compound	space group	method	direction-averaged plasma frequency [eV]
VNi15Al4	P4/m	r2SCAN, from the Fermi surface	2.47
CaNi3	R-3m	r2SCAN, from the Fermi surface	3.10
CeIrSi	P2_13	r2SCAN, from the Fermi surface	1.75
Co4Al3Si	Im-3m	r2SCAN, from the Fermi surface	4.51
Sc2Rh5Sn	Pbam	r2SCAN, from the Fermi surface	2.96
Rh2TaGa	I4/mmm	r2SCAN, from the Fermi surface	3.00
Hf2PdAl3	P6_3/mmc	r2SCAN, from the Fermi surface	3.53
IrAl3	P6_3/mmc	r2SCAN, from the Fermi surface	3.45
Hf3Cu4Ge2	P-62m	r2SCAN, from the Fermi surface	2.44
Co2MnSn	Fm-3m	r2SCAN, from the Fermi surface	5.20
delta-Ni2Al3	-	r2SCAN, from the Fermi surface	5.36
MnAl2	P4/mmm	r2SCAN, from the Fermi surface	3.90
CoAl5	I4/mcm	r2SCAN, from the Fermi surface	2.64
LaCo2Ge2	I4/mmm	r2SCAN, from the Fermi surface	3.10
ScCoSi	Pnma	r2SCAN, from the Fermi surface	1.32
MnCo7	Fm-3m	r2SCAN, from the Fermi surface	5.98
Hf2ZnAl5	Pbam	r2SCAN, from the Fermi surface	5.31
Er3NiCu2Al3	P-62m	r2SCAN, from the Fermi surface	4.05
TaCo6Al5	Cmmm	r2SCAN, from the Fermi surface	3.80
Ni3IrGe4	Pm	r2SCAN, from the Fermi surface	3.63
C38-type MnAlGe	-	r2SCAN, from the Fermi surface	3.58
Ba2Al7Si	P-4m2	r2SCAN, from the Fermi surface	4.19
CaAl2Ge2	P-3m1	r2SCAN, from the Fermi surface	0.90
MnCo4Ge6	P-3m1	r2SCAN, from the Fermi surface	2.91
Ni7Si3	C2/m	r2SCAN, from the Fermi surface	3.78
Ni3Al13	R3c	r2SCAN, from the Fermi surface	3.26
Dy2NiIr	P21/m	r2SCAN, from the Fermi surface	3.66
LaAlGe	I4_1md	r2SCAN, from the Fermi surface	1.38
FeRh5Ga4	P4/mmm	r2SCAN, from the Fermi surface	3.45
Zr2NiAl3	R-3m	r2SCAN, from the Fermi surface	1.98
NiCuZn2	P4/mmm	r2SCAN, from the Fermi surface	7.39
Fe3Ni8	C2/m	r2SCAN, from the Fermi surface	5.76